Computed values

r2SCAN+rVV10 run on C11H12N4O7S in P1, triclinic finished: effective electron mass at 3° to the [110] direction = 6.5 m₀, effective electron mass at 22° to the [1−10] direction = 10 m₀
r2SCAN run on TlV5Se8 in Cm finished: me* (23° from [001]) = 1.9 m₀, effective electron mass at 10° to the [101] direction = 2.3 m₀, electron mass parallel to the b-axis = 5.9 m₀
r2SCAN run on Bi2O3 in P21/c, monoclinic finished: electron effective mass at 5° from the normal to the bc plane = 0.71 m₀, me* (5° from [001]) = 1.9 m₀, electron mass parallel to the b-axis = 2.2 m₀
r2SCAN+U+rVV10 run on PbVBr4 in C2/m finished: electron mass parallel to the c-axis = 0.94 m₀, electron mass parallel to the b-axis = 0.99 m₀, me* (⊥ bc) = 7.3 m₀
r2SCAN run on Rb3Ca2H7 in I4/mmm, tetragonal finished: me* in the ab plane = 0.57 m₀, electron mass parallel to the c-axis = 21 m₀
r2SCAN+rVV10 run on Ag2AuInBr6 in R3, rhombohedral finished: me* in the ab plane = 0.26 m₀, electron mass parallel to the c-axis = 0.36 m₀
r2SCAN run on Fr2Zn3F8 in C2/m, monoclinic finished: electron mass parallel to the b-axis = 0.41 m₀, electron mass parallel to the c-axis = 0.43 m₀, me* (⊥ bc) = 0.51 m₀
r2SCAN+U+rVV10 run on RbAg2VBr6 in P1 finished: effective electron mass at 8° to the [111] direction = 2.9 m₀, effective electron mass at 9° to the [1−10] direction = 5.0 m₀, effective electron mass at 18° to the ab-plane normal = 10 m₀
r2SCAN run on CuGa3P2Se2 in P-4m2 finished: me* in the ab plane = 0.13 m₀, electron mass parallel to the c-axis = 0.15 m₀
r2SCAN+rVV10 run on Na2Ba2BiSb in P-6m2, hexagonal finished: me* in the ab plane = 0.28 m₀, electron mass parallel to the c-axis = 0.51 m₀
r2SCAN+rVV10 run on C8H10Br2 in C2/c, monoclinic finished: electron effective mass me* at 6° from a = 1.5 m₀, effective electron mass at 6° to the ab-plane normal = 2.4 m₀, electron mass parallel to the b-axis = 5.2 m₀
r2SCAN+rVV10 run on NH4InCl4 in I41/a, tetragonal finished: me* in the ab plane = 0.62 m₀, electron mass parallel to the c-axis = 0.65 m₀
r2SCAN+U run on trirutile-type Li2MoF6 in P42/mnm finished: me* in the ab plane = 11 m₀
r2SCAN+rVV10 run on Cs2Zn5(HPO4)6·4H2O in P-1, triclinic finished: effective electron mass at 11° to the [101] direction = 0.49 m₀, electron effective mass me* at 20° from a = 0.52 m₀, electron effective mass at 12° from the normal to the ac plane = 0.54 m₀
r2SCAN+rVV10 run on C11H18O4 in P21, monoclinic finished: electron mass parallel to the b-axis = 3.8 m₀, electron effective mass me* at 3° from a = 27 m₀, effective electron mass at 3° to the ab-plane normal = 39 m₀
r2SCAN+rVV10 run on CdBeTe2 in Pmn21, orthorhombic finished: electron mass parallel to the b-axis = 0.19 m₀, conduction-band effective mass along a = 0.55 m₀, electron mass parallel to the c-axis = 1.3 m₀
r2SCAN+rVV10 run on CsRbSr2As2 in P4mm, tetragonal finished: me* in the ab plane = 0.24 m₀, electron mass parallel to the c-axis = 0.33 m₀
r2SCAN+rVV10 run on PdNpCl6 in C2/m finished: electron mass parallel to the c-axis = 1.3 m₀, electron mass parallel to the b-axis = 8.6 m₀
r2SCAN run on Gd6MoO12 in R-3, rhombohedral finished: me* in the ab plane = 15 m₀, electron mass parallel to the c-axis = 5.0 m₀
r2SCAN run on KTbMo2O8 in Pbcn finished: electron mass parallel to the c-axis = 2.4 m₀, conduction-band effective mass along a = 3.0 m₀, electron mass parallel to the b-axis = 14 m₀
r2SCAN+rVV10 run on K2LiP in Cmcm, orthorhombic finished: conduction-band effective mass along a = 0.23 m₀, electron mass parallel to the c-axis = 0.24 m₀, electron mass parallel to the b-axis = 0.27 m₀
r2SCAN run on weberite-type Ho3TaO7 finished: electron mass parallel to the c-axis = 0.86 m₀, electron mass parallel to the b-axis = 2.4 m₀, conduction-band effective mass along a = 3.7 m₀
r2SCAN+rVV10 run on C26H24Cl2N8NiO10S2 in P-1 finished: me* along [1−10] = 2.8 m₀
r2SCAN+rVV10 run on Rb3ScSb2 in Ibam finished: conduction-band effective mass along a = 0.63 m₀, electron mass parallel to the b-axis = 0.98 m₀, electron mass parallel to the c-axis = 1.1 m₀